First-principles data

crystal & symmetry & case & method & remark & result \\
\hline
Ni5SiSe2 & - & neutral Ni-on-Se antisite in a sheet, 32-atom cell, from the pure elements & PET-OMat-S (machine-learned potential) & - & E_f 3.12 eV \\
Pt3CuAl6 & P3m1 & (11-20) surface, 4.2 Å film & DFT-PBEsol & - & calculated bandgap energy 0.00 eV \\
CaRhAl11 & No. 2 & - & HISS+SOC & - & N(E) within ~0.4 eV of EF 0.297 states/eV per atom \\
VCr3 & No. 63 & (010) face, 8.0-Å-thick slab & hybrid DFT (HSE06) & - & calculated bandgap energy 0.00 eV \\
Sc4RuPd3 & No. 123 & (110) face, 9.1-Å-thick slab & HISS & doubtful: it includes the strain energy of another functional's geometry & E_surf 1.58 J/m² \\
InGa4AlSb6 & Pm & neutral Ga vacancy (site 3 of 4), 24-atom cell, from the pure elements & optPBE-vdW & doubtful: it includes the strain energy of another functional's geometry & E_f 1.61 eV \\
KBiO2 & No. 15 & (100) face, 6.4-Å-thick slab & DFT (LDA) & - & E_surf 0.70 J/m² \\
Cs2Ge3Te5 & No. 12 & (010) face, 6.5-Å-thick slab & DFT (r2SCAN) & - & E_surf 0.21 J/m² \\
Ti5InBi2 & No. 15 & neutral Bi-site vacancy, 32-atom supercell, elemental reference states & DFT (r2SCAN) & - & E_f 1.78 eV \\
BaPbHgO2Br2 & Cm & (010) surface, 4.1 Å film & r2SCAN+rVV10 & - & E_surf 0.43 J/m² \\
hexagonal WSi2 & P6222 & V substituting for Si, 1 in 18 & PBEsol+SOC & doubtful: the moment doesn't fit the electron count, so bands are partly filled on this k-mesh & M_tot per cell 0.832 Bohr magnetons; largest atomic spin magnetic moment 0.655 Bohr magnetons; maximum absolute site-resolved orbital moment m_orb 0.014 Bohr magnetons \\
ordered HfS0.5Se1.5 & No. 10 & - & rVV10 & - & hole effective mass mh* harmonically averaged over directions 0.357 m0; G_VRH 23.35 GPa; VRH Young's modulus 57.60 GPa; Voigt-Reuss-Hill Poisson ratio ν_VRH 0.233 \\
La2HfO5 & No. 15 & neutral O-site vacancy (site 3 of 3), 48-atom supercell, elemental reference states & vdW-DF-cx & doubtful: it includes the strain energy of another functional's geometry & E_f 6.78 eV \\
Ti4Nb4Mo4CoCu3 & No. 215 & - & HISS & - & N(E) within ~0.4 eV of EF 0.602 states/eV per atom; spin polarisation near the Fermi level 9.98 %; largest atomic spin magnetic moment 1.782 Bohr magnetons \\
TiAgAl2 & No. 99 & - & SG4 & - & N(E) within ~0.4 eV of EF 0.524 states/eV per atom \\
Ti6Ni2N & No. 12 & - & hybrid DFT (HSE06) & doubtful: it includes the strain energy of another functional's geometry & ΔEf -0.64 eV/atom \\
Ti3AlC2 & P63/mmc & Au substituting for Al, 1 in 8 & DFT-PBEsol & - & N(E) within ~0.4 eV of EF 0.365 states/eV per atom \\
MoTlOCl4 & C2 & sheet, 1 layer & MS-PBEl & - & magnetization M 0.14 μ_B/atom \\
zinc-blende GeC & F-43m & - & PET-OMAD-S (machine-learned potential) & - & bulk modulus B0 177 GPa \\
Ga4Al2PSb5 & No. 146 & - & DFT (r2SCAN) & - & cell length a 7.366 angstrom; lattice parameter c 21.05 angstrom; ρ_calc 4.899 g/cm^3; mean NN distance 2.545 angstrom; average distance between Sb and its 4 nearest neighbours 2.656 angstrom \\
KGeTe3 & P-1 & - & r2SCAN+rVV10 & doubtful & hole effective mass mh* harmonically averaged over directions 0.470 m0 \\
Ti2TaNbO8 & Immm & - & SevenNet-0 (machine-learned potential) & without LO-TO splitting & maximum zone-center phonon frequency (no LO-TO splitting) 622 cm⁻¹ \\
Ta4Mo2Zn3Ga & No. 38 & - & DFT (r2SCAN) & - & N(E) within ~0.4 eV of EF 0.411 states/eV per atom \\
YMnFeGe2 & No. 119 & (100) face, 5.8-Å-thick slab & r2SCAN+rVV10 & doubtful: it includes the strain energy of another functional's geometry & E_surf 1.84 J/m² \\
Mg3CdHgSeTe4 & No. 1 & - & PBEsol+D3 & - & enthalpy of mixing ΔH_mix from the I-4 end members Cd4HgSeTe4 and Mg4HgSeTe4 1.145 meV/atom \\
MnAuSe4 & P2/m & - & HSEsol & - & largest atomic spin magnetic moment 3.799 Bohr magnetons \\
PbGe5SSe5 & No. 6 & - & SCAN+rVV10 & - & mean atomic volume 23.4 Å3/atom \\
Rb2RuCl4Br2 & No. 139 & - & hybrid DFT (HSE06) & - & largest atomic spin magnetic moment 1.564 Bohr magnetons \\
MnCo2Se6 & No. 12 & isolated sheet, 1L & hybrid DFT (HSE06) & - & calculated bandgap energy 0.00 eV \\
Rb4KI5 & I4/mmm & - & DFT-PBEsol & - & mean atomic volume 47.5 Å3/atom \\
Pt4NiAg & No. 123 & - & MACE-MPA-0 (machine-learned potential) & - & mean atomic volume 15.2 Å3/atom \\
Fe3Pd5 & No. 123 & (110) face, 7.6-Å-thick slab & HSEsol & - & magnetization M 1.49 μ_B/atom \\